{"compound": "monoclinic LiSrB3S6", "space_group": "Cc, no. 9", "method": "r²SCAN+rVV10", "magnetic moment [μB/atom]": 0.00}
{"compound": "zincblende zinc(II) sulfide", "method": "r²SCAN+rVV10, without spin-orbit coupling, over all directions", "effective mass of electrons [m₀]": 0.20, "experiment": "electron mass = 0.34 m_e (cubic)"}
{"compound": "orthorhombic MgGa2SiN4", "space_group": "Pmn2_1, no. 31", "method": "r²SCAN, averaged at 300 K, over all directions", "avg. mh* [m₀]": 1.23}
{"compound": "tetragonal Pt5SiSb", "space_group": "P4/mmm, no. 123", "method": "r2SCAN meta-GGA", "B0 [GPa]": 211}
{"compound": "monoclinic Ca2RhIrO6", "space_group": "C2/m, no. 12", "system": "neutral missing oxygen atom", "method": "r2SCAN meta-GGA", "total magnetic moment change ΔM upon vacancy formation [Bohr magnetons]": 0.75}
{"compound": "monoclinic AgCuGeTe3", "space_group": "P2_1/m, no. 11", "method": "r²SCAN+rVV10", "V/N [A^3/atom]": 24.5}
{"compound": "orthorhombic Sc5Sb2", "space_group": "Cmcm, no. 63", "system": "(010) surface", "method": "r²SCAN+rVV10", "surface formation energy [J/m²]": 1.01}
{"compound": "BaPbOTe", "space_group": "C2/m", "method": "r²SCAN+rVV10", "magnetic moment [μB/atom]": 0.00}
{"compound": "tetragonal Pd5HgP", "space_group": "P4/mmm, no. 123", "system": "(001) surface", "method": "r2SCAN meta-GGA", "surface formation energy [J/m²]": 1.20}
{"compound": "monoclinic UCCl", "space_group": "C2/m, no. 12", "method": "r²SCAN+rVV10", "largest atomic magnetic moment [Bohr magnetons]": 1.78, "saturation magnetic polarisation Js [T]": 0.00, "abs((N_↑ − N_↓)/(N_↑ + N_↓)) at EF [%]": 0.00, "energy change from FM to the most stable non-FM ordering [meV per magnetic atom]": -79}
{"compound": "triclinic MnTi7O8(SO4)8", "space_group": "P1, no. 1", "method": "r2SCAN meta-GGA", "B0 [GPa]": 58}
{"compound": "Ra3Bi2O8", "space_group": "R-3m", "method": "r2SCAN meta-GGA", "density [g/cm^3]": 7.97, "signed distance to the hull of all other phases (positive above) [meV per atom]": 86, "E_coh [eV per atom]": 4.30}